DFT results

| Compound | Symmetry | Case | Theory | Remark | Result |
|---|---|---|---|---|---|
| Pb3GeTe4 | #217 | - | r2SCAN, of the electrons alone, at long wavelengths | - | birefringence 0.000; n 4.677 |
| Li3PtGe2 | #141 | - | anisotropic Eliashberg theory in PBEsol | - | T_c (aniso. Eliashberg) 0.9 K |
| Ba17O16 | I4/m | - | r²SCAN | - | optical transmission window width above the lowest-energy plasmon 3.54 eV; energy width of the hyperbolic regime 0.34 eV; C*_ab 6; L* 38; redness (a*) 0.00; b* component in CIE L*a*b* color space -6 |
| Mn7FeO16(NO2) | #1 | - | r2SCAN+U | - | bulk modulus K 146 GPa |
| Ca2FeOsO6 | #11 | - | r2SCAN+U | - | E_f -2.3 eV per atom |
| Cu2HgO4 | I41/a | no spin | r2SCAN+U | - | E_f -0.5 eV per atom |
| NbVO5 | #85 | temperature: 300 | Boltzmann equation in PET-MAD, on a structure that the potential relaxed and DFT didn't | - | isotropic average of the lattice thermal conductivity κ_l at 300 K from MLP-based BTE calculations 5.05 W/(m·K); κ_ph at 300 K along the most thermally conductive direction, from the BTE using a machine learning potential (MLP) 5.94 W/(m·K); lattice contribution to the thermal conductivity at 300 K, minimized over direction (Boltzmann equation, ML interatomic potential) 3.27 W/(m·K); ratio of κ_L along the most conductive direction to that along the least conductive at 300 K (Boltzmann transport, ML interatomic potential) 1.82; mean phonon thermal conductivity κ_ph at 300 K for isotopically pure material (Boltzmann transport, machine-learned force field) 5.05 W/(m·K); mean ratio of phonon linewidth to phonon frequency at 300 K from the Boltzmann equation with MLIP force constants 2.51 % |
| Ge2B2As4O13(100) surface | #32 | - | r²SCAN | - | E_vac − E_VBM 6.7 eV |
| TaSiN3 | #12 | - | r²SCAN | - | E_f -1.1 eV per atom |
| Na5Ca2LaN2 | #156 | - | vdW-DF-cx | - | net magnetic moment μ 0.0 μ_B/atom |
| CsGaP2 | P21 | temperature: 300 | Boltzmann equation in r2SCAN | - | direction-averaged lattice contribution to the thermal conductivity at 300 K from Boltzmann transport theory at the r2SCAN level 1.74 W/(m·K); worst-direction phonon thermal conductivity k_ph at 300 K (Boltzmann transport, r2SCAN) 0.80 W/(m·K); ratio of maximum to minimum directional lattice thermal conductivity at 300 K from the Boltzmann transport equation with the r2SCAN functional 2.81; ⟨Γ/ω⟩ (phonon BTE, r2SCAN, 300 K) 1.42 %; proportion of κ_L due to wave-like phonon tunnelling at 300 K (Boltzmann equation, r2SCAN) 2.44 % |
| InSI | #160 | - | r2SCAN+rVV10 | - | mean atomic volume 29 Å3/atom |
| LaTiAsO6 | P6322 | temperature: 300 | Boltzmann equation in r2SCAN+U | - | orientation-averaged phonon thermal conductivity at T = 300 K from r²SCAN+U Boltzmann transport calculations 7.82 W/(m·K); smallest principal value of the lattice thermal conductivity tensor at 300 K from the Boltzmann transport equation with r²SCAN+U 7.45 W/(m·K); r2SCAN+U Boltzmann-transport phonon thermal conductivity anisotropy factor (highest/lowest direction) at T = 300 K 1.07; r2SCAN+U BTE mode-averaged phonon linewidth normalized by frequency at 300 K 1.60 %; coherence fraction κ_C/κ_L at 300 K (r2SCAN+U, BTE) 4.30 % |
| Ag10In6P7(001) surface | #115 | - | r²SCAN | - | specific surface energy 0.8 J/m2 |
| TaMoRe2 | #225 | - | r2SCAN, for the best-conducting or the mean polarisation | above a zero of ε1 at 0.79 eV that is too damped to count | lowest plasmon excitation energy (polarization-averaged or polarized along the best-conducting direction) 15.84 eV |
| (OF2)(PF5) | #2 | - | HSE06 | - | theoretical smallest direct band-gap energy E_g,dir 6.01 eV |